DFT results

SiC (carborundum) (Imm2, orthorhombic), neutral native C interstitial (C_i), biaxial ε_∥ = -3% on (110), 32 atoms/cell; WC (remark: doubtful: the moment doesn't fit the electron count, so bands are partly filled on this k-mesh); calculated maximum bandgap in the neighbourhood of the Fermi energy: 0.564 eV; calculated energy of the lowest unoccupied state relative to the highest occupied state: 0.000 eV [lab value: undoped SiC (6H, P63mc): band gap = 3.02 eV]
La-Ag-Mg-In compound La4Ag8Mg3In (Pm-3m, cubic); r2SCAN; D_calc: 7.060 g/cm^3; avg. NN distance r_NN: 3.115 Å; unit-cell edge length a: 7.229 Å; average bond length from In to its 8 closest atoms: 3.161 Å; average bond length from Mg to its 8 closest atoms: 3.120 Å
tantalum niobium carbide TaNbC (P3m1, trigonal); PET-OMat-S (machine-learned potential) (remark: without LO-TO splitting); top zone-centre optical mode: 630 1/cm
beta-Ga2O3 (C2/m), (001) surface, 22.3 Å film; HSE06; E_vac − E_VBM: 7.87 eV